DFT results

Within r²SCAN-D4//rev-vdW-DF2, solid Ga(C13H30N3S)(Me)2 (C13H30N3S has SMILES CC(C)(C)N=S(C)(=NC(C)(C)C)[N-]C(C)(C)C) (disordered molecular solid treated as ordered, P21/c symmetry, primitive cell of 8 formula units, packing assumed from the corresponding aluminum compound) (remark: the same calculation in rev-vdW-DF2 missed its lab check on differences between like compounds) is found to have a static sublimation energy (no vibrations) of 99.4 kJ/mol, a sublimation enthalpy at 298 K (estimated as the static energy minus 2RT) of 94.5 kJ/mol and a D4 dispersion part of the static sublimation energy of 69.3 kJ/mol. Within PBEsol ΔSCF on r²SCAN+rVV10 geometries, a surface As atom (bonded to 2 Ga, and to O of the adsorbate; 1.3 Å above the adsorbate-free surface's top heavy atom) beside intact adsorbed O3 on clean (110) surface of GaAs (surface coverage 0.74 nm⁻²) (remark: its lab check passed, but had no case like this; at best metastable, as a reacted form is lower; a bond of the surface opens) is found to have a core-level As 3d5/2 binding-energy shift (relative to the substrate's own line) of 0.67 eV. The Al interstitial in Ge$_4$SeS$_3$ (No. 2) (chemically ordered alloy) was studied in DD-RSH-CAM, where its distance from the Al atom to its nearest neighbour, S (charge +3) equals 2.25 Å and its distance from the Al atom to its nearest neighbour, S (charge +1) equals 2.24 Å. An N atom (bonded to 2 C and Hf, and to Mo of the surface) of intact adsorbed HfCp(NMe2)3 on adsorbate-free Mo(110) (surface coverage 0.89 nm⁻²) was studied in r²SCAN ΔSCF on r²SCAN+rVV10 geometries (remark: its lab check passed, but had no case like this; partly dissociated, with a bond stretched by over 18%), where its core-level N 1s binding energy (from the Fermi level, calibrated to one measured line) equals 398.49 eV.